Simulation summary

Calculations on a neutral Te vacancy (5-fold site) in BaCaZnTe3 in Cmcm (36-atom cell, from the pure elements) with r2SCAN+D3(BJ)-ATM+SOC (remark: doubtful: it includes the strain energy of another functional's geometry) yield a defect formation enthalpy ΔH_f of 2.9 eV. Calculations on a 2D slab of CoAlCl6 in C2 (1 layer) with r2SCAN+rVV10 yield an electron affinity χ of 5.5 eV.